Computed values

r2SCAN meta-GGA gives YPt2Ge2 (P4/nmm) a theoretical band gap E_g of 0.00 eV.

r²SCAN+rVV10 gives Li2MnSe2 (R-3m) a net magnetization of 0.00 μ_B/atom.

HSE06 hybrid DFT gives Cs2KAgF6 (Fm-3m) a theoretical direct band gap of 3.09 eV.

HSE06 hybrid DFT gives Ba2HgAs2 (I4/mmm) a theoretical band gap E_g of 0.54 eV.